{"compound": "Mo₂WO₉", "space_group": "Cmmm", "method": "r2SCAN+rVV10", "remark": "doubtful: the cell and its end members may not have kept one structure", "energy of mixing from WO3 and MoO3 in the P6/mmm structure [meV/atom]": 0.964}